Simulation summary

Within HSEsol, a (100) film of RbCaSb (about 11 Å thick, with Mg for the outermost Ca) is found to have a theoretical E_gap of 1.5 eV.
Within HSE06, SrMgPdSi2 (I-4m2) is found to have a theoretical E_gap of 0.0 eV.
La3SbO3 (C2/m) was studied in TM, where its theoretical E_gap equals 0.7 eV.
the FrKCl2(11-20) surface (R-3m) (4.7 Å film) was studied in HSE12s+SOC, where its theoretical E_gap equals 5.6 eV.
Within r²SCAN+D3(BJ), a sheet of AgC2S2O6F6 (P-1) (1 layer) is found to have a theoretical E_gap of 0.0 eV.
A (100) film of KCuO2 (about 9 Å thick, with Cs for the outermost K) was studied in PBEsol, where its theoretical E_gap equals 0.6 eV.
Within r2SCAN, the VRhNiZn(1 1 0) surface (P4mm) (5.7 Å film) is found to have a theoretical E_gap of 0.0 eV.
the ordered Ba0.5Sr0.5Se0.5Te0.5(11-20) surface (R3m) (4.6 Å film) was studied in HSE06, where its theoretical E_gap equals 3.1 eV.
the Sr2Ir2CuSi3(0 1 0) surface (Amm2) (10.5 Å film) was studied in HSE06, where its theoretical E_gap equals 0.0 eV.
Within HSE12, the NiAuIn4(1 0 1) surface (P4/mmm) (11.0 Å film) is found to have a theoretical E_gap of 0.0 eV.
The (101) surface of BaGaSbF (P4/nmm) (8.3 Å film) was studied in optB86b-vdW, where its theoretical E_gap equals 0.4 eV.
Within DD-RSH-CAM, CdPb5S6 (C2/m) is found to have a theoretical E_gap of 1.2 eV.
Within GAM, the orthorhombic LaTaO4(1 1 0) surface (3.8 Å film) is found to have a theoretical E_gap of 3.5 eV.
Within GAM, the CaMgF4(1 1 0) surface (C2/c) (9.6 Å film) is found to have a theoretical E_gap of 6.2 eV.
Within r2SCAN, the ordered CdS0.4Se0.6(1 0 0) surface (C2) (9.5 Å film) is found to have a theoretical E_gap of 1.3 eV.
Within PBEsol, a (110)-cut slab of Y4AgAl3 (about 10 Å thick, with Cd for the outermost Al) is found to have a theoretical E_gap of 0.0 eV.
Within r²SCAN+SOC, rock-salt LaN (Fm-3m) is found to have a theoretical E_gap of 0.0 eV.
the SrMgCu2Ga2(11-20) surface (P-3m1) (6.4 Å film) was studied in HSE06, where its theoretical E_gap equals 0.0 eV.
Within r2SCAN, the KNa2P(0 1 0) surface (Pmmn) (16.0 Å film) is found to have a theoretical E_gap of 0.7 eV.
Within HSE06, HfTa2C2 (Immm) is found to have a theoretical E_gap of 0.0 eV.
Zr3ZnIn2 (P4/mmm) was studied in LDA, where its theoretical E_gap equals 0.0 eV.
the Y8C4Bi(1 1 0) surface (C2/m) (10.4 Å film) was studied in HSE06, where its theoretical E_gap equals 0.0 eV.
the Pt5In(0 1 0) surface (Cmmm) (6.0 Å film) was studied in HSE06, where its theoretical E_gap equals 0.0 eV.
Within WC, the Ca4Ag2ZnGa(11-20) surface (R-3m) (5.1 Å film) is found to have a theoretical E_gap of 0.0 eV.